Simulation summary

Task: estimate the DFT (PBEsol) result for Mg2Cd2HgTe5 (space group Imm2).
Answer: heat of formation -0.50 eV atom⁻¹

Q: What does vdW-DF3-opt1 give for Zr3Pt4Sb4 (space group I-42m) (remark: doubtful: it includes the strain energy of another functional's geometry)?
A: The heat of formation is -0.86 eV atom⁻¹.

Task: estimate the r²SCAN+D4+SOC result for LaGaZn (space group C2/m).
Answer: heat of formation -0.61 eV atom⁻¹

Task: estimate the r²SCAN+SOC result for Hf4RhAu (space group P4/mmm).
Answer: heat of formation -0.56 eV atom⁻¹

Task: estimate the r²SCAN+SOC result for Nb4Pt (space group I4/m).
Answer: heat of formation -0.30 eV atom⁻¹

Q: What does AM05 give for CaRu2SiP (space group I4mm)?
A: The heat of formation is -0.86 eV atom⁻¹.

Task: estimate the vdW-DF-C09 result for Na2AlGaSe4 (space group I-42m).
Answer: heat of formation -1.01 eV atom⁻¹

Task: estimate the DFT (PBEsol) result for BeHg2ZnTe4 (space group R3m).
Answer: heat of formation -0.20 eV atom⁻¹

Task: estimate the hybrid DFT (HSE06) result for BaAlCuAs2 (space group I-4m2).
Answer: heat of formation -0.82 eV atom⁻¹

Task: estimate the MS-PBEl result for Mg2CdZnSe4 (space group R3m).
Answer: heat of formation -0.95 eV atom⁻¹

Q: What does PET-OMAD-S (machine-learned potential) give for Zr4Si4Se3S (space group I4mm)?
A: The heat of formation is -1.22 eV atom⁻¹.

Task: estimate the r²SCAN+SOC result for Ba5RaAs3I3 (space group Cm) (remark: doubtful: it includes the strain energy of another functional's geometry).
Answer: heat of formation -1.79 eV atom⁻¹

Task: estimate the DFT (r2SCAN) result for In2TeS5 (space group P1).
Answer: heat of formation -0.40 eV atom⁻¹

Task: estimate the DFT (LDA) result for NaAlP2S6 (space group C2).
Answer: heat of formation -0.75 eV atom⁻¹

Task: estimate the hybrid DFT (HSE06) result for Pt2Mg3In (space group Pn-3m).
Answer: heat of formation -0.68 eV atom⁻¹

Q: What does hybrid DFT (HSE06) give for MgCo4Te2Se3 (space group P1) (remark: doubtful: it includes the strain energy of another functional's geometry)?
A: The heat of formation is -0.20 eV atom⁻¹.

Task: estimate the DFT (r2SCAN) result for Ag2ZnSiS2TeSe (space group P1).
Answer: heat of formation -0.45 eV atom⁻¹

Task: estimate the LAK result for MgRh3B (space group P63/mmc) (remark: doubtful: it includes the strain energy of another functional's geometry).
Answer: heat of formation -0.38 eV atom⁻¹

Q: What does DFT (LDA) give for Y2NaAgS4 (space group Pm)?
A: The heat of formation is -1.68 eV atom⁻¹.

Q: What does DFT (PBEsol) give for WGe2 (space group I4/mmm)?
A: The heat of formation is -0.04 eV atom⁻¹.

Q: What does PBEsol+D3 give for BaMgN12 (space group F222)?
A: The heat of formation is -0.30 eV atom⁻¹.

Q: What does r²SCAN+SOC give for Mg3Cu2In (space group P4/mmm)?
A: The heat of formation is -0.08 eV atom⁻¹.

Experimentally, SiP (Cmc21) has a formation enthalpy of -62 kJ/mol (298 K, relative to white phosphorus).
Q: What does PET-MAD-S 1.6 (machine-learned potential) give for SiP (space group R-3m) (remark: doubtful: it includes the strain energy of another functional's geometry)?
A: The heat of formation is -0.16 eV atom⁻¹.

Q: What does hybrid DFT (HSE06) give for SrCdIn (space group C2/m)?
A: The heat of formation is -0.46 eV atom⁻¹.

Task: estimate the PET-MAD-S 1.6 (machine-learned potential) result for Ir5InAl4 (space group P4/mmm).
Answer: heat of formation -0.86 eV atom⁻¹

Q: What does r²SCAN+SOC give for HfAuCuZn (space group F-43m)?
A: The heat of formation is -0.34 eV atom⁻¹.

Task: estimate the WC result for MgMn3STe3 (space group Amm2) (remark: not the ground state; doubtful: it includes the strain energy of another functional's geometry).
Answer: heat of formation -0.17 eV atom⁻¹

Q: What does PET-OMAD-S (machine-learned potential) give for Ta2Nb4Mo3W3 (space group I4/mmm)?
A: The heat of formation is -0.08 eV atom⁻¹.

Q: What does PET-OMat-S (machine-learned potential) give for ScRhPdCu (space group Pmmm)?
A: The heat of formation is -0.64 eV atom⁻¹.

Task: estimate the DFT (r2SCAN) result for Pb5ZnSe2Te4 (space group P3m1).
Answer: heat of formation -0.40 eV atom⁻¹

Q: What does PET-OMat-S (machine-learned potential) give for Cu2NiSiS3Te (space group Cm)?
A: The heat of formation is -0.31 eV atom⁻¹.

Q: What does r²SCAN+rVV10 give for Al5P3As2 (space group C2) (remark: doubtful: it includes the strain energy of another functional's geometry)?
A: The heat of formation is -0.68 eV atom⁻¹.